First-principles data

1. diamond-cubic Ge (space group Fd-3m, no. 227), substitutional Bi, lowest-energy configuration for each charge state: DFT-r2SCAN elastic dipole P at charge +1, Fermi level at the valence band maximum, with Pij = P δij (positive for expansion of the host) 8.1 eV
2. cubic GaP, Hf substitutional on Ga, lowest-energy configuration for each charge state: DD-r2SCAN (remark: not checked against measurements) elastic dipole P at charge -1, Fermi level at the valence band maximum, with Pij = P δij (positive for expansion of the host) 6.2 eV